DFT (PBEsol) gives lithium barium antimonide (Li4BaSb2) (R-3m) an electron effective mass of 0.37 m0.
r2SCAN+D3(BJ) predicts that Po3TeSe8 (C2) has an electron effective mass of 0.15 m0.
DFT (PBEsol) predicts that Na2ZnSiSe4 (I-42m) has an electron effective mass of 0.38 m0.
OFR2 predicts that CsSbTe2 (R3m) has an electron effective mass of 0.16 m0.
r2SCAN meta-GGA gives Cu2B2STe2Se (C2) an electron effective mass of 0.35 m0.
HSE06 hybrid DFT gives CuAl2PS2 (I-4m2) an electron effective mass of 0.40 m0.
r2SCAN meta-GGA gives BaCa4O5 (C2/m) (remark: doubtful) an electron effective mass of 0.56 m0.
optB88-vdW gives lithium indium zirconium selenide (LiInZrSe3) (P2_1/m) an electron effective mass of 0.93 m0.
r2SCAN meta-GGA gives AlInGaBSbAs3 (Pm) an electron effective mass of 0.17 m0.
mBEEF predicts that scandium indium gallium nitride (ScIn2Ga2N5) (R3m) has an electron effective mass of 0.17 m0.
LDA (VWN) gives Ga2AlBN4 (P-42m) an electron effective mass of 0.30 m0.
r2SCAN+D3(BJ)-ATM predicts that Cs2RbBi3Te2SSe3 (P1) has an electron effective mass of 0.20 m0.